DFT results

With PBE0-D3(BJ)//ωB97X-D3(BJ), we obtain for gaseous SnH(OH)2 (name: hydridodihydroxotin) (remark: not checked against measurements) a vertical ionisation energy (VIE) of 8.61 eV, an adiabatic ionization energy of 7.67 eV, an electron affinity at the fixed neutral geometry of 1.60 eV, an EA_ad of 2.28 eV and a vertical detachment energy (VDE) of the anion of 3.02 eV.
Calculations on an O atom (bonded to 1 Ga and 2 Zn; 3.36 Å from the defect) at an O vacancy holding one H (charge -1; as H on metal; the missing O was bonded to 4 Zn; nearest metals Zn at 1.6 Å, Zn at 1.8 Å, Zn at 1.9 Å, Zn at 2.1 Å and Zn at 2.9 Å) in amorphous Ga-Zn oxide (Ga:Zn = 1:2) with LAK on r2SCAN geometries (remark: such values missed their lab check; a learned potential made the glass; it may ionize in a larger cell; metals trap two of the electrons, and in HSE06 such forms are almost never as stable as charge +1) yield a C_Q(¹⁷O) of 4.23 MHz.
With B2GP-PLYP-D3(BJ)//ωB97X-D3(BJ), we obtain for the gas-phase dissociative ionization e⁻ + AuMe(N2) → AuMe + N2⁺ + 2 e⁻ (remark: not checked against measurements) a reaction threshold energy from thermochemistry at 0 K of 16.19 eV.
Calculations on an O vacancy holding one H in amorphous InGaZnO4 of low density (5.24 g/cm³) (mean over sites) with HSE06 (relaxed in HSE06) + transition-state theory with r2SCAN prefactors (remark: a learned potential made the glass; not checked against measurements) yield a log10 hopping rate [s⁻¹], metal-bound H to OH, lowest-Ea hop, charge state +1, 100 °C of -3.5, a log10 hopping rate [s⁻¹], metal-bound H to OH, lowest-Ea hop, charge state +1, 250 °C of 1.3 and a log10 hopping rate [s⁻¹], metal-bound H to OH, lowest-Ea hop, charge state +1, 400 °C of 4.0.
With DLPNO-CCSD(T)/CBS//B3LYP-D4 plus ωB97M-V/SMD solvation, we obtain for the process H2O + SiH4 → SiH3(OH) + H2 in the aqueous phase (undissociated species, c = 1 mol/L, pure H2O as implicit solvent only) (remark: checked against only a few measurements) a G(products) − G(reactants) at 25 °C of -54.7 kJ/mol.
Calculations on a surface Si atom (bonded to 3 O, and to O of the adsorbate; 0.5 Å below the adsorbate-free surface's top heavy atom) beside reacted atomic O (turned into OH (with H from the slab, on Si)) on α-cristobalite SiO2(101) with 4.9 Si-H per nm² (areal coverage of 0.61 per square nanometer) with r2SCAN on r2SCAN+rVV10 geometries (remark: other products may be lower) yield a Bader charge on Si in the ground state of 3.23 e and a QTAIM charge of Si in the presence of the core hole, including the hole's charge of 3.50 e.
With transition-state theory on HSE06-D3(BJ)//r2SCAN+rVV10, we obtain for the reaction O-H* + SiHCl3 → O-SiHCl2* + HCl (first ligand exchange) on hydroxylated α-Al2O3(0001), with 15.3 bridging OH per nm² (1.37 nm² cell) (remark: r2SCAN+rVV10 missed its lab check on barriers) a log10 of the rate in s⁻¹ per unoccupied site for gas-phase reactant at 1 Torr crossing the barrier at 100 °C of 1.2, a log10 of the rate in s⁻¹ per unoccupied site for gas-phase reactant at 1 Torr crossing the barrier at 200 °C of 1.1, a log10 of the rate in s⁻¹ per unoccupied site for gas-phase reactant at 1 Torr crossing the barrier at 300 °C of 1.0, a log10 of the rate in s⁻¹ per unoccupied site for gas-phase reactant at 1 Torr crossing the barrier at 400 °C of 1.0, a log k (base 10, s⁻¹) referenced to the adsorbed state, T = 100 °C of 5.4 and a log k (base 10, s⁻¹) referenced to the adsorbed state, T = 200 °C of 6.8.
Calculations on an MFM capacitor at V = 0 (film: Pca21 Hf0.5Zr0.5O2 (001), both electrodes: Rh (110)) (8 cation planes thick, ordered alloy, fcc Rh strained to fit the film, abrupt single-domain model, polarization counted from cubic fluorite, polarized from bottom to top, with one O moved from the film's outermost layer into the electrode at the bottom interface, one per 79 Å², neutral cell, planes counted from the interface that the polarization points away from) with r2SCAN+rVV10 (remark: not checked against measurements; the moved atom left the layer that it was put in) yield a layer-projected DOS at the Fermi energy, cation layer 1 of 0.063 per eV per cation, a layer-projected DOS at the Fermi energy, cation layer 2 of 0.0046 per eV per cation, a layer-projected DOS at the Fermi energy, cation layer 3 of 0.00026 per eV per cation, a layer-projected DOS at the Fermi energy, cation layer 4 of 1.9e-05 per eV per cation, a layer-projected DOS at the Fermi energy, cation layer 5 of 3.3e-05 per eV per cation and a layer-projected DOS at the Fermi energy, cation layer 6 of 0.00043 per eV per cation.
With rev-vdW-DF2, we obtain for Al3Mo (space group C2/m) a top of the phonon spectrum, neglecting LO/TO splitting of 412 cm-1, a zero-point energy of 0.048 eV per atom and a vibrational contribution to the molar entropy at 298 K, per mole of formula units of 91.5 J/(mol K).
Calculations on a B atom occupying a Hf lattice site (B_{Hf}) in monoclinic HfO2 (space group P2_1/c) (q = -1, B relaxed off-site to a vacancy–interstitial-like geometry, no electron–phonon scattering, defect density 1e20 cm⁻³, isotropic average) with r2SCAN + T-matrix and Boltzmann transport (remark: this method missed its lab check on dopants that give free carriers; the defect's scattering is probably a little low; the host's anharmonic force constants fit less well than usual) yield a κph at T = 200 K of 13.8 W m⁻¹ K⁻¹, a κph at T = 400 K of 7.73 W m⁻¹ K⁻¹ and a κph at T = 600 K of 5.54 W m⁻¹ K⁻¹.
With PBE0-D3(BJ)//ωB97X-D3(BJ), we obtain for gaseous CuCl(NMe3) (name: chloro(trimethylamine)copper) (remark: not checked against measurements; the double hybrid and the other functionals disagree) a vertical ionisation energy (VIE) of 8.44 eV and an adiabatic ionization energy of 8.30 eV.
Calculations on a vanadium atom occupying a B lattice site in zinc-blende BN (lowest-energy configuration for each charge state) with DD-r2SCAN (remark: not checked against measurements) yield a relaxation volume ΔV_rel of the 0 charge state of 11.0 Å^3, a formation energy sensitivity to equibiaxial tensile strain in the (001) plane for the defect with charge 0, ∂E_form/∂ε of -442 meV/% and a slope of defect formation energy vs. axial tensile strain, uniaxial stress in the [110] direction, q = 0 of -223 meV/%.